First-principles data

1. ordered Ga0.5Al1.5NP (space group P3m1, trigonal): PET-OMat-S (machine-learned potential) (remark: without LO-TO splitting) highest phonon wavenumber at q = 0 (without LO–TO splitting) 675 1/cm
2. In2GeBi2 (space group C2/m): DFT (r2SCAN) (remark: without LO-TO splitting) highest phonon wavenumber at q = 0 (without LO–TO splitting) 121 1/cm
3. Al6 As4 Ga1 N3 (space group C2/m, monoclinic): PET-OMat-S (machine-learned potential) (remark: without LO-TO splitting) highest phonon wavenumber at q = 0 (without LO–TO splitting) 802 1/cm
4. Fe2 Ge1 S4 (space group I-42m, tetragonal): DFT (PBEsol) (remark: without LO-TO splitting) highest phonon wavenumber at q = 0 (without LO–TO splitting) 371 1/cm
5. Sc2S (scandium sulfide) (space group P-3m1, trigonal): DFT (r2SCAN) (remark: without LO-TO splitting) highest phonon wavenumber at q = 0 (without LO–TO splitting) 335 1/cm
6. Ir-Pd compound IrPd3 (space group Pm-3m, cubic): SevenNet-0 (machine-learned potential) (remark: without LO-TO splitting) highest phonon wavenumber at q = 0 (without LO–TO splitting) 162 1/cm
7. Pt3Ga (space group Pm-3m), on the lattice of Pt3Pb: WC (remark: without LO-TO splitting) highest phonon wavenumber at q = 0 (without LO–TO splitting) 122 1/cm
8. CaAg2GeS4 (space group I222), +0.75% uniaxial strain along [100]: SevenNet-0 (machine-learned potential) (remark: without LO-TO splitting) highest phonon wavenumber at q = 0 (without LO–TO splitting) 349 1/cm
9. BaSrLaRuO6 (space group R3), +3% uniaxial strain along [11-20]: MACE-MPA-0 (machine-learned potential) (remark: not the ground state; without LO-TO splitting) highest phonon wavenumber at q = 0 (without LO–TO splitting) 685 1/cm
10. SrNiP (strontium nickel phosphide) (space group P-6m2, hexagonal), on the lattice of SrPtP: MACE-MPA-0 (machine-learned potential) (remark: without LO-TO splitting) highest phonon wavenumber at q = 0 (without LO–TO splitting) 212 1/cm
11. Al1 As2 B3 P2 (space group P3m1, trigonal), -2% biaxial strain in the (0001) plane: DFT (PBEsol) (remark: without LO-TO splitting) highest phonon wavenumber at q = 0 (without LO–TO splitting) 740 1/cm
12. TlCdRhCl6 (thallium cadmium rhodium chloride) (space group P312, trigonal): DFT (r2SCAN) (remark: without LO-TO splitting) highest phonon wavenumber at q = 0 (without LO–TO splitting) 309 1/cm
13. BaMg4Pb2Si (barium magnesium lead silicide) (space group P4/mmm, tetragonal): PET-MAD-S 1.6 (machine-learned potential) (remark: without LO-TO splitting) highest phonon wavenumber at q = 0 (without LO–TO splitting) 280 1/cm
14. ordered CdSe0.75Te0.25 (space group Cm, monoclinic): Stillinger-Weber (force field) (remark: without LO-TO splitting) highest phonon wavenumber at q = 0 (without LO–TO splitting) 250 1/cm
15. SnCdSe2 (tin cadmium selenide) (space group P-4m2, tetragonal): DFT (PBEsol) (remark: without LO-TO splitting) highest phonon wavenumber at q = 0 (without LO–TO splitting) 180 1/cm
16. Ge3 Pb1 Si1 (space group Imm2, orthorhombic), +3% uniaxial strain along [010]: DFT (PBEsol) (remark: without LO-TO splitting) highest phonon wavenumber at q = 0 (without LO–TO splitting) 422 1/cm